Q: What does r2SCAN give for Os on Al's site in wurtzite AlN (space group P63mc) (net spin 2 μB at charge -1 and 3 μB at charge -2) (remark: such values missed their lab check)?
A: The energy released on relaxing charge state -1 from the equilibrium geometry of charge state -2 to its own is 0.90 eV and the energy released on relaxing charge state -2 from the equilibrium geometry of charge state -1 to its own is 1.31 eV.

Q: What does r2SCAN give for Li on Ga's site next to Mg on Ga's site in wurtzite GaN (space group P63mc) (net spin 1 μB at charge 0 and 2 μB at charge -1, in a metastable form at charge -1) (remark: the spin is unsure; from an extrapolated curve; such values missed their lab check)?
A: The energy released on relaxing charge state -1 from the equilibrium geometry of charge state 0 to its own is 0.99 eV and the S (q = -1, from the q = 0 geometry) is 34.

Task: estimate the HSE06 result for the vacancy–S complex ($\mathrm{V_{As}}$–$\mathrm{S_{As}}$) in GaAs (gallium(III) arsenide) (total magnetic moment 1 μB for q = +1 and 0 μB for q = 0) (remark: one charge is never the lowest (negative U); from an extrapolated curve; such values missed their lab check).
Answer: energy released on relaxing charge state +1 from the equilibrium geometry of charge state 0 to its own 0.46 eV

Task: estimate the HSE06 result for Tc on Al's site in α-Al2O3 (space group R-3c) (net spin 2 μB at charge 0 and 1 μB at charge -1) (remark: such values missed their lab check).
Answer: energy released on relaxing charge state 0 from the equilibrium geometry of charge state -1 to its own 1.08 eV, S (q = 0, from the q = -1 geometry) 13, energy of the effective phonon mode at charge 0, 1D configuration coordinate for the 0/-1 transition 77 meV, energy released on relaxing charge state -1 from the equilibrium geometry of charge state 0 to its own 1.07 eV, S (q = -1, from the q = 0 geometry) 13 and energy of the effective phonon mode at charge -1, 1D configuration coordinate for the 0/-1 transition 75 meV

Q: What does HSE06 give for the Zr–Ga complex ($\mathrm{Zr_{Si}}$–$\mathrm{Ga_{Si}}$) in α-quartz silicon dioxide (space group P3$_{2}$21) (total magnetic moment 1 μB for q = 0 and 0 μB for q = -1) (remark: the pair isn't bound at some charges; such values missed their lab check)?
A: The energy released on relaxing charge state 0 from the equilibrium geometry of charge state -1 to its own is 1.15 eV, the S (q = 0, from the q = -1 geometry) is 38, the energy of the effective phonon mode at charge 0, 1D configuration coordinate for the 0/-1 transition is 23 meV, the energy released on relaxing charge state -1 from the equilibrium geometry of charge state 0 to its own is 1.63 eV, the S (q = -1, from the q = 0 geometry) is 51 and the energy of the effective phonon mode at charge -1, 1D configuration coordinate for the 0/-1 transition is 27 meV.

Q: What does HSE06 give for C incorporated on the O sublattice in rutile stannic oxide (spin magnetic moments of 1 and 0 μB in charge states +5 and +4, respectively, metastable in charge state +5) (remark: it has rearranged away from the named sites; one charge is never the lowest (negative U); the same atoms are lower as another defect; a lower electronic state was found; an unsure charge correction; such values missed their lab check)?
A: The energy released on relaxing charge state +5 from the equilibrium geometry of charge state +4 to its own is 1.74 eV, the S (q = +5, from the q = +4 geometry) is 67, the energy of the effective phonon mode at charge +5, 1D configuration coordinate for the +5/+4 transition is 23 meV, the energy released on relaxing charge state +4 from the equilibrium geometry of charge state +5 to its own is 1.30 eV, the S (q = +4, from the q = +5 geometry) is 37 and the energy of the effective phonon mode at charge +4, 1D configuration coordinate for the +5/+4 transition is 31 meV.

Q: What does DD-r2SCAN give for C on O's site next to Si on Hf's site in monoclinic HfO2 (space group P21/c) (on the O site with 4 Hf neighbours at a mean 2.20 Å, net spin 1 μB at charge +1 and 0 μB at charge 0) (remark: it has rearranged away from the named sites; one charge is never the lowest (negative U); such values missed their lab check)?
A: The energy released on relaxing charge state +1 from the equilibrium geometry of charge state 0 to its own is 1.27 eV, the S (q = +1, from the q = 0 geometry) is 33, the energy of the effective phonon mode at charge +1, 1D configuration coordinate for the +1/0 transition is 33 meV, the energy released on relaxing charge state 0 from the equilibrium geometry of charge state +1 to its own is 1.19 eV, the S (q = 0, from the q = +1 geometry) is 33 and the energy of the effective phonon mode at charge 0, 1D configuration coordinate for the +1/0 transition is 31 meV.

Task: estimate the r2SCAN result for the H–C complex ($\mathrm{H_{i}}$–$\mathrm{C_{O}}$) in ordered Hf$_{0.5}$Zr$_{0.5}$O$_{2}$ (space group Pc) (O site, 1 Hf + 2 Zr neighbours at a mean 2.11 Å, net moment 0 μB at charge +1 and 1 μB at charge 0) (remark: a lower electronic state was found; one charge is never the lowest (negative U); such values missed their lab check).
Answer: energy released on relaxing charge state +1 from the equilibrium geometry of charge state 0 to its own 2.16 eV

Task: estimate the HISS result for the vacancy–Sn complex ($\mathrm{V_{In}}$–$\mathrm{Sn_{In}}$) in bixbyite indium sesquioxide (at In sites with 6 O neighbors (average 2.18 Å) and 6 O neighbors (average 2.19 Å), spin moment 2 μB in the +2 charge state and 1 μB in the +1 charge state) (remark: such values missed their lab check).
Answer: energy released on relaxing charge state +2 from the equilibrium geometry of charge state +1 to its own 1.19 eV, S (q = +2, from the q = +1 geometry) 37, energy of the effective phonon mode at charge +2, 1D configuration coordinate for the +2/+1 transition 29 meV, energy released on relaxing charge state +1 from the equilibrium geometry of charge state +2 to its own 1.26 eV, S (q = +1, from the q = +2 geometry) 36 and energy of the effective phonon mode at charge +1, 1D configuration coordinate for the +2/+1 transition 32 meV

Task: estimate the HSE06 result for the Si–B complex ($\mathrm{Si_{N}}$–$\mathrm{B_{Si}}$) in beta-silicon nitride (space group P6$_{3}$/m) (at the N site with 3 Si neighbors (average distance 1.73 Å), spin moment 0 μB in the +2 charge state and 1 μB in the +1 charge state) (remark: such values missed their lab check).
Answer: energy released on relaxing charge state +2 from the equilibrium geometry of charge state +1 to its own 1.26 eV, S (q = +2, from the q = +1 geometry) 28, energy of the effective phonon mode at charge +2, 1D configuration coordinate for the +2/+1 transition 41 meV, energy released on relaxing charge state +1 from the equilibrium geometry of charge state +2 to its own 1.60 eV, S (q = +1, from the q = +2 geometry) 35 and energy of the effective phonon mode at charge +1, 1D configuration coordinate for the +2/+1 transition 42 meV

Task: estimate the DD-r2SCAN result for the P–P complex ($\mathrm{P_{Si}}$–$\mathrm{P_{C}}$) in 4H-silicon carbide (space group P6$_{3}$mc) (hk configuration, C(h) and Si(k) sites, total magnetic moment 0 μ_B for q = +2 and 1 μ_B for q = +1) (remark: one charge is never the lowest (negative U); the pair isn't bound at some charges; such values missed their lab check).
Answer: energy released on relaxing charge state +2 from the equilibrium geometry of charge state +1 to its own 0.81 eV, S (q = +2, from the q = +1 geometry) 14, energy of the effective phonon mode at charge +2, 1D configuration coordinate for the +2/+1 transition 54 meV, energy of the effective phonon mode at charge +1, 1D configuration coordinate for the +2/+1 transition 45 meV and photoluminescence linewidth at 0 K for recombination of a valence-band hole with the defect in charge state +1 0.54 eV

Task: estimate the HSE06 result for the N–B complex ($\mathrm{N_{Si}}$–$\mathrm{B_{Si}}$) in Si (silicon) (total magnetic moment 0 μB for q = 0 and 1 μB for q = -1) (remark: such values missed their lab check).
Answer: energy released on relaxing charge state 0 from the equilibrium geometry of charge state -1 to its own 0.08 eV, S (q = 0, from the q = -1 geometry) 2.3, energy of the effective phonon mode at charge 0, 1D configuration coordinate for the 0/-1 transition 35 meV, energy released on relaxing charge state -1 from the equilibrium geometry of charge state 0 to its own 0.07 eV, S (q = -1, from the q = 0 geometry) 2.1 and energy of the effective phonon mode at charge -1, 1D configuration coordinate for the 0/-1 transition 32 meV